Calculated properties

Formula & Symmetry & Theory & Remark & Bulk modulus [GPa] \\
\hline
Rh$_{2}$CaSrGe$_{2}$ & P4mm & vdW-DF3-opt1 & - & 63 \\
InCo$_{2}$Ta & Fm-3m & PBEsol & - & 204 \\
Ga$_{2}$Ni$_{2}$Ca & I4/mmm & MACE-MPA-0 (machine-learned potential) & - & 73 \\
Li4ScIn3Te8 & C2/m & PBEsol & - & 42 \\
W$_{3}$Cr$_{2}$Sc & Cm & PET-OMat-S (machine-learned potential) & - & 206 \\
Sr6Te2SeI6 & C2/m & MACE-MPA-0+D3(BJ) (machine-learned potential) & - & 21 \\
Au$_{4}$Rb$_{3}$Cs & R-3m & PBEsol & - & 16 \\
NiCoMo$_{2}$Si$_{2}$ & R3m & PBEsol & - & 216 \\
NiPtCo$_{3}$Fe$_{5}$ & P4mm & PBEsol & - & 219 \\
SrAg4Zn & P-6m2 & PBEsol & - & 75 \\
GaAl$_{2}$Zr$_{6}$N$_{3}$ & C2/m & r2SCAN & - & 147 \\
TaNb4V2N7 & P-6m2 & vdW-DF3-opt1 & - & 333 \\
CsAuH3 & I4/mmm & PET-MAD-S 1.6 (machine-learned potential) & - & 16 \\
GaIr$_{2}$Ta & I4/mmm & PBEsol & - & 281 \\
PdCs$_{2}$H$_{4}$ & I4/mmm & AM05 & - & 11 \\
RuFe$_{3}$Ca$_{2}$Si$_{2}$P$_{2}$ & C2 & PET-OMat-S (machine-learned potential) & - & 104 \\
Ru$_{6}$CuRhAl$_{16}$ & C2/m & MACE-MPA-0 (machine-learned potential) & - & 158 \\
Mg3RuPd2InGe2 & Amm2 & HSE06 & - & 105 \\
Ta$_{2}$ScK$_{3}$O$_{9}$ & P-3m1 & PBEsol & - & 149 \\
TaKN$_{2}$ & I-42d & PBEsol & - & 57 \\
BaPt3 & R-3m & PET-OMat-S (machine-learned potential) & - & 72 \\
Pd$_{3}$Sc$_{2}$Mg & P4/mmm & HSE06 & - & 107 \\
ScCo2Al & Pm-3m & r2SCAN & doubtful: the cells may be in different spin or electronic states, so their differences needn't come from the stated change & 157 \\
Ni$_{3}$GeTe$_{2}$ & P6$_{3}$/mmc & rVV10 & - & 56 \\